Computed values

compound & symmetry & case & functional & result & experiment \\
\hline
GdPtSb & F-43m & - & r²SCAN & calculated density 10.81 g/cm3; atomization energy per atom 5.38 eV/atom & - \\
V2NiIn5 & P4/mbm & - & LDA & calculated density 8.73 g/cm3; E_hull (compound itself excluded from the hull) 128 meV atom⁻¹; electronic density of states at the Fermi level N(E_F) 0.28 per eV per atom & - \\
NiSO3·5H2O & P1, #1 & - & r²SCAN+rVV10 & calculated density 2.35 g/cm3; E_hull (compound itself excluded from the hull) 45 meV atom⁻¹; atomization energy per atom 3.82 eV/atom & - \\
CaNi3Se4 & C2/m & - & r²SCAN & calculated density 5.67 g/cm3; E_hull (compound itself excluded from the hull) 159 meV atom⁻¹; atomization energy per atom 3.95 eV/atom; electronic density of states at the Fermi level N(E_F) 0.15 per eV per atom & - \\
MoGaSbSe5 & P-1, #2 & - & r²SCAN+rVV10 & calculated density 5.77 g/cm3; E_hull (compound itself excluded from the hull) 42 meV atom⁻¹; atomization energy per atom 3.72 eV/atom & - \\
GaAgSiO5 & P4/nmm, #129 & - & r²SCAN & calculated density 5.05 g/cm3; E_hull (compound itself excluded from the hull) 324 meV atom⁻¹; atomization energy per atom 4.60 eV/atom; electronic density of states at the Fermi level N(E_F) 0.22 per eV per atom & - \\
Au3Ga intermetallic & I-4, #82 & ISPIN = 1 & r²SCAN & calculated density 15.29 g/cm3; atomization energy per atom 3.36 eV/atom; electronic density of states at the Fermi level N(E_F) 0.284 per eV per atom & - \\
YNiO3 & Pnma & - & r²SCAN & calculated density 6.19 g/cm3; E_hull (compound itself excluded from the hull) -50 meV atom⁻¹; atomization energy per atom 5.98 eV/atom; electronic density of states at the Fermi level N(E_F) 0.11 per eV per atom & - \\
zinc platinum oxide ZnPtO2 & P42/mmc, #131 & - & r²SCAN & calculated density 9.75 g/cm3; atomization energy per atom 4.08 eV/atom; electronic density of states at the Fermi level N(E_F) 0.229 per eV per atom & - \\
ScFeAl intermetallic & Imma, #74 & - & r²SCAN & calculated density 4.37 g/cm3; E_hull (compound itself excluded from the hull) 4 meV atom⁻¹; atomization energy per atom 4.46 eV/atom; electronic density of states at the Fermi level N(E_F) 0.69 per eV per atom & - \\
tin monocarbide & P-1, #2 & - & r²SCAN+rVV10 & calculated density 5.88 g/cm3; E_hull (compound itself excluded from the hull) 65 meV atom⁻¹; atomization energy per atom 5.52 eV/atom; electronic density of states at the Fermi level N(E_F) 0.22 per eV per atom & - \\
scandium indium nitride Sc2InN3 & P-3m1, #164 & - & r²SCAN & calculated density 5.79 g/cm3; E_hull (compound itself excluded from the hull) 84 meV atom⁻¹; atomization energy per atom 5.54 eV/atom & - \\
LuCu2O4 & I41/a & - & r²SCAN+U & calculated density 8.24 g/cm3; E_hull (compound itself excluded from the hull) -34 meV atom⁻¹ & - \\
GaGeSi2N5 & P21/m, #11 & - & r²SCAN & calculated density 4.41 g/cm3; atomization energy per atom 5.19 eV/atom & - \\
tantalum platinum boride TaPt2B & P21/m, #11 & - & r²SCAN & calculated density 18.08 g/cm3; E_hull (compound itself excluded from the hull) 76 meV atom⁻¹; atomization energy per atom 7.02 eV/atom; electronic density of states at the Fermi level N(E_F) 0.42 per eV per atom & - \\
strontium magnesium sulfide Sr2Mg3S5 & R-3m, #166 & - & r²SCAN & calculated density 3.18 g/cm3; E_hull (compound itself excluded from the hull) 80 meV atom⁻¹; atomization energy per atom 4.26 eV/atom & - \\
gadolinium indium oxide GdIn3O6 & Pcca, #54 & - & r²SCAN & calculated density 7.21 g/cm3; E_hull (compound itself excluded from the hull) 34 meV atom⁻¹; atomization energy per atom 5.11 eV/atom & - \\
SrCa4Si2 & Pnma & - & r²SCAN & calculated density 2.30 g/cm3; E_hull (compound itself excluded from the hull) 136 meV atom⁻¹; atomization energy per atom 3.11 eV/atom; electronic density of states at the Fermi level N(E_F) 0.18 per eV per atom & - \\
lanthanum magnesium nitride LaMg3N3 & I4132, #214 & - & r²SCAN & calculated density 4.05 g/cm3; E_hull (compound itself excluded from the hull) 258 meV atom⁻¹; atomization energy per atom 4.18 eV/atom & - \\
Sc2SiTe5 & P-1 & - & r²SCAN+rVV10 & calculated density 5.15 g/cm3; E_hull (compound itself excluded from the hull) 24 meV atom⁻¹; atomization energy per atom 4.15 eV/atom & - \\
tin niobium oxide SnNbO3 & P-1, #2 & - & r²SCAN+rVV10 & calculated density 5.79 g/cm3; E_hull (compound itself excluded from the hull) 42 meV atom⁻¹; atomization energy per atom 6.09 eV/atom; electronic density of states at the Fermi level N(E_F) 0.03 per eV per atom & - \\
RuSi3 & P1 & - & r²SCAN & calculated density 4.95 g/cm3; E_hull (compound itself excluded from the hull) 90 meV atom⁻¹; atomization energy per atom 5.41 eV/atom & - \\
manganese gallium boride MnGaB & Pnma, #62 & - & r²SCAN & calculated density 6.91 g/cm3; E_hull (compound itself excluded from the hull) 445 meV atom⁻¹; atomization energy per atom 3.95 eV/atom; electronic density of states at the Fermi level N(E_F) 0.30 per eV per atom & - \\
SrLa intermetallic & Pbcm, #57 & - & r²SCAN & calculated density 3.92 g/cm3; atomization energy per atom 2.87 eV/atom; electronic density of states at the Fermi level N(E_F) 0.79 per eV per atom & - \\
Cr2MnAs2 & P4/nmm & - & r²SCAN+rVV10 & calculated density 6.39 g/cm3; atomization energy per atom 3.70 eV/atom; electronic density of states at the Fermi level N(E_F) 0.527 per eV per atom & - \\
thallium gallium selenide TlGaSe & C2/m, #12 & ISPIN = 1 & r²SCAN+rVV10 & calculated density 6.94 g/cm3; atomization energy per atom 3.06 eV/atom; electronic density of states at the Fermi level N(E_F) 0.009 per eV per atom & - \\
Os2HfSn intermetallic & Fm-3m, #225 & - & r²SCAN+rVV10 & calculated density 16.99 g/cm3; E_hull (compound itself excluded from the hull) 40 meV atom⁻¹; atomization energy per atom 7.18 eV/atom & - \\
scandium tin selenide Sc2SnSe5 & C2/m, #12 & - & r²SCAN+rVV10 & calculated density 4.92 g/cm3; E_hull (compound itself excluded from the hull) 56 meV atom⁻¹; atomization energy per atom 4.52 eV/atom & - \\
FeNi2Au intermetallic & P-1, #2 & - & r²SCAN & calculated density 12.09 g/cm3; E_hull (compound itself excluded from the hull) 39 meV atom⁻¹; atomization energy per atom 4.40 eV/atom; electronic density of states at the Fermi level N(E_F) 0.51 per eV per atom & - \\
Zn2GaMoO5 & P63/mmc & - & r²SCAN+U & calculated density 6.03 g/cm3; E_hull (compound itself excluded from the hull) 18 meV atom⁻¹ & - \\
TiO & P-62m & - & r²SCAN & calculated density 5.17 g/cm3; E_hull (compound itself excluded from the hull) -70 meV atom⁻¹; atomization energy per atom 6.57 eV/atom; electronic density of states at the Fermi level N(E_F) 0.09 per eV per atom & TiO (phase not stated): density 4.9 g/cm³, cohesive energy 1238.8 kJ/mol, or 6.4197 eV per atom (standard enthalpy of atomisation at 298 K) \\
calcium copper selenide Ca2CuSe3 & P3m1, #156 & - & r²SCAN & calculated density 4.39 g/cm3; E_hull (compound itself excluded from the hull) 27 meV atom⁻¹; atomization energy per atom 4.20 eV/atom; electronic density of states at the Fermi level N(E_F) 0.26 per eV per atom & - \\